Calculated properties

When B2 LuHg is calculated with PET-OMAD-S (machine-learned potential), the Voigt–Reuss–Hill shear modulus is 28.50 GPa, the E_VRH is 75.92 GPa, the second-order elastic constant C11 is 100.6 GPa, the second-order elastic constant C12 is 62.76 GPa, the second-order elastic constant C44 is 37.53 GPa and the Poisson's ratio (Voigt–Reuss–Hill average) is 0.332.
When Y₂ScInN₄ (space group Cmmm) (-1% uniaxial strain along [010]) is calculated with optB88-vdW, the average volume per atom is 13.6 Å^3/atom.
We ran DFT-r2SCAN on Sr₅Te₄Se (space group C2/m) and found that its bulk modulus B is 36 GPa.
We ran PET-OMat-S (machine-learned potential) on Sr₃CaO₄ (space group Pm3̄m) (-0.5% uniaxial strain along [001]) and found that its E_strained − E_unstrained is 0.220 meV/atom and its uniaxial normal stress (compression negative) is -0.803 GPa.
When Hf₂ZrIr₆Pt₃ (space group C2/m) is calculated with DFT-PBEsol (remark: without LO-TO splitting), the highest optical phonon frequency at Γ is 218 cm⁻¹.
We ran HSE03 on TaZr₃C₄ (space group Pm3̄m) and found that its near-Fermi-level density of states (DOS, window half-width ≈ 0.2 eV) is 0.162 states/eV per atom.
When Zr₂SSeTe₂ (space group P3m1) is calculated with rev-vdW-DF2, the bulk modulus B is 31 GPa.
We ran PBEsol+D3(BJ) on Li₂AgBiCl₆ (space group R3) and found that its orientationally averaged effective hole mass (harmonic average) is 2.839 m_0.
We ran DFT-r2SCAN on Mg₂Cd₃Se₅ (space group R3̄m) (+3.6% shear strain between [1-100] and [11-20]) and found that its lowest zone-center optical phonon frequency (negative if imaginary) is 38.14 cm⁻¹.
When In2GaP3 (space group P3m1) is calculated with DFT-r2SCAN, the E_f is -0.39 eV atom⁻¹.
In the lab, unstrained Au2Al (phase not stated) shows a band gap of 0 eV (metallic, no gap). When MoSi2-type Au2Al (space group I4/mmm) (+1% biaxial strain in the (001) plane, other dimensions held) is calculated with DFT-HSE06, the calculated energy band gap is 0.00 eV.
When LiCdInSe₃ (space group Cm) (+1.2% biaxial strain in the (001) plane) is calculated with M05-2X, the calculated smallest valence-to-conduction band gap at the same k-point is 4.287 eV.
We ran PET-OMat-S+D3(BJ) (machine-learned potential) on RbZnP (space group P6₃/mmc) and found that its E_f is -0.41 eV atom⁻¹.
We ran r²SCAN+D3(BJ) on GeAlSbSe (space group P3m1) (remark: doubtful) and found that its orientationally averaged effective hole mass (harmonic average) is 0.252 m_0.
When Hf₃RuCd₂ (space group P4/mmm) is calculated with DFT-HSE06, the near-Fermi-level density of states (DOS, window half-width ≈ 0.2 eV) is 0.421 states/eV per atom.
When chalcopyrite zinc tin arsenide (+0.5% biaxial strain in the (001) plane) is calculated with optPBE-vdW (remark: without LO-TO splitting), the highest optical phonon frequency at Γ is 219 cm⁻¹.
We ran DFT-r2SCAN on Pb₂Fe₂OS₂F₂ (space group I4/mmm) (at 6 GPa) (remark: doubtful: two programs disagree under PBEsol) and found that its lattice parameter a is 3.941 Å, its smallest first-neighbour distance of iron is 1.971 Å, its maximum distance from Fe to its first-shell neighbors is 1.971 Å and its ΔV/V is -6.079 %.
We ran DFT-PBEsol on GaAlAsSb (space group Pmc2₁) (+1% biaxial strain in the (100) plane, other dimensions held) and found that its E_strained − E_unstrained is 2.348 meV/atom and its average in-plane stress (tensile positive) is 1.434 GPa.
We ran DFT-r2SCAN on TiIrCoGe (space group I4̄m2) (+2% uniaxial strain along [001]) and found that its average Poisson strain is -0.625 %.
When MgCd2S2Te (space group P3m1) (+1.5% biaxial strain in the (0001) plane) is calculated with TASK, the calculated smallest valence-to-conduction band gap at the same k-point is 1.671 eV.
When NbPt₄ (space group I4/m) is calculated with MS0, the near-Fermi-level density of states (DOS, window half-width ≈ 0.2 eV) is 1.060 states/eV per atom.
When RbCdAlBr6 (space group P312) is calculated with r²SCAN-L, the CBM effective mass is 0.43 m_0.
When CdSn2IBr5 (space group Cm) is calculated with rVV10 (remark: doubtful: the cell and its end members may not have kept one structure), the formation energy referenced to the C2/m phases of CdSn₂I₆ and CdSn₂Br₆ is 15.97 meV/atom.
When Ag₂Pt₅Cu (space group I4/mmm) is calculated with r²SCAN+SOC (remark: doubtful: the k-mesh, or the interpolation on it, may be too coarse), the near-Fermi-level density of states (DOS, window half-width ≈ 0.2 eV) is 0.693 states/eV per atom.
When TiNb₂C₂ (space group Immm) is calculated with PET-MAD-S 1.6 (machine-learned potential), the bulk modulus B is 195 GPa.
We ran DFT-HSE06 on K₃HF₂ (space group Immm) and found that its calculated smallest valence-to-conduction band gap at the same k-point is 5.979 eV and its orientationally averaged effective hole mass (harmonic average) is 2.350 m_0.
We ran HISS+SOC on MgSnBr₆ (space group R3̄) (-3% biaxial strain in the (0001) plane) and found that its calculated energy band gap is 2.75 eV.
When monoclinic zirconium molybdate (space group C2/c) is calculated with DFT-r2SCAN, the lowest zone-center optical phonon frequency (negative if imaginary) is 65.65 cm⁻¹, the direction-averaged optical dielectric constant is 4.555 and the static refractive index n(0) averaged over directions is 2.134.
When HfTi3Se8 (space group P1) is calculated with DFT-r2SCAN, the mass density is 6.100 g cm⁻³, the average distance from each atom to its closest neighbor is 2.548 Å, the lattice parameter a is 6.273 Å, the b-axis lattice constant is 6.422 Å, the unit-cell parameter c is 6.529 Å and the average distance between Hf and its 7 nearest neighbours is 2.707 Å.
We ran MACE-MPA-0 (machine-learned potential) on chromium monogermanide (space group P2₁3) (+1.5% biaxial strain in the (001) plane, other dimensions held) and found that its E_strained − E_unstrained is 6.167 meV/atom and its average in-plane stress (tensile positive) is 4.625 GPa.
When RbCl₂ (space group I4/mmm) is calculated with DFT-HSE06, the calculated energy band gap is 4.24 eV.
We ran HISS on WAl₅ (space group R32) (+3.6% uniaxial strain along [1-100]) (remark: without LO-TO splitting) and found that its highest optical phonon frequency at Γ is 420 cm⁻¹.